{"compound": "Pd4W", "space_group": "R-3m", "system": "neutral C_i center, 35-atom simulation cell", "method": "HSE12s", "density of electronic states g(E) within roughly 0.4 eV on either side of the Fermi level [states/eV per atom]": 0.685}
{"compound": "1T-TaS2", "system": "La_Ta center, 1/9 substitution", "method": "vdW-DF-cx", "density of electronic states g(E) within roughly 0.4 eV on either side of the Fermi level [states/eV per atom]": 0.462}
{"compound": "MoW2NbS8", "space_group": "P1", "system": "Bi_W center (site 1 of 2), 1/6 substitution", "method": "HSE06+D3(BJ)", "density of electronic states g(E) within roughly 0.4 eV on either side of the Fermi level [states/eV per atom]": 0.160}
{"compound": "Ga3Sc4Si", "space_group": "Pmm2", "system": "In_Si center, 1/4 substitution", "method": "r2SCAN", "density of electronic states g(E) within roughly 0.4 eV on either side of the Fermi level [states/eV per atom]": 0.681}
{"compound": "Ca2PdZn4Si3", "space_group": "P-4m2", "system": "Cd substituting for Ca, 1 in 8", "method": "PBEsol", "density of electronic states g(E) within roughly 0.4 eV on either side of the Fermi level [states/eV per atom]": 0.310}
{"compound": "Pt2AuCu5", "space_group": "I4/mmm", "system": "Zn substituting for Cu (next to 8 Cu and 4 Pt), 1 in 20", "method": "r2SCAN", "density of electronic states g(E) within roughly 0.4 eV on either side of the Fermi level [states/eV per atom]": 0.364}
{"compound": "PtCu3", "space_group": "R-3m", "method": "OFR2", "density of electronic states g(E) within roughly 0.4 eV on either side of the Fermi level [states/eV per atom]": 0.367}
{"compound": "AlZn4Au5", "space_group": "P4/mmm", "method": "MS-B86bl", "remark": "doubtful", "density of electronic states g(E) within roughly 0.4 eV on either side of the Fermi level [states/eV per atom]": 0.220}
{"compound": "TaNbSn2S4Se4", "space_group": "P-1", "method": "HSE06+D3(BJ)", "density of electronic states g(E) within roughly 0.4 eV on either side of the Fermi level [states/eV per atom]": 0.275}
{"compound": "NbTa3Ti4C8", "space_group": "C2/m", "method": "PBEsol", "density of electronic states g(E) within roughly 0.4 eV on either side of the Fermi level [states/eV per atom]": 0.299, "G_VRH [GPa]": 219.3, "E_Hill [GPa]": 529.0, "Voigt-Reuss-Hill Poisson ratio ν_VRH": 0.206}
{"compound": "CoRuTaTi", "space_group": "Pmmm", "method": "HSE06", "density of electronic states g(E) within roughly 0.4 eV on either side of the Fermi level [states/eV per atom]": 0.293, "spin polarisation near the Fermi level [%]": 41.91, "largest atomic spin magnetic moment [μB]": 1.848}
{"compound": "1T-PtSe2", "space_group": "P-3m1", "system": "Re_Pt center, 1/9 substitution", "method": "vdW-DF-cx", "density of electronic states g(E) within roughly 0.4 eV on either side of the Fermi level [states/eV per atom]": 0.323, "spin polarisation near the Fermi level [%]": -18.07, "total spin magnetic moment of the cell [μB]": 2.53, "largest atomic spin magnetic moment [μB]": 1.673}
{"compound": "InCuPdRh", "space_group": "F-43m", "method": "PBEsol", "density of electronic states g(E) within roughly 0.4 eV on either side of the Fermi level [states/eV per atom]": 0.348}
{"compound": "Mo10Nb5Zr", "space_group": "I41/amd", "system": "dopants far apart", "method": "PBEsol", "density of electronic states g(E) within roughly 0.4 eV on either side of the Fermi level [states/eV per atom]": 0.617, "pair binding energy (negative = bound) [eV]": 0.071}
{"compound": "PuSrO4", "space_group": "R-3m", "system": "Ta_Pu center, 14.3% Ta substitution", "method": "PBEsol", "remark": "doubtful", "density of electronic states g(E) within roughly 0.4 eV on either side of the Fermi level [states/eV per atom]": 0.490, "spin polarisation near the Fermi level [%]": 99.65}
{"compound": "Ga2Cu3Y", "space_group": "P63/mmc", "system": "neutral V_Cu center (7-fold site), 36-atom simulation cell", "method": "PBEsol", "density of electronic states g(E) within roughly 0.4 eV on either side of the Fermi level [states/eV per atom]": 0.456}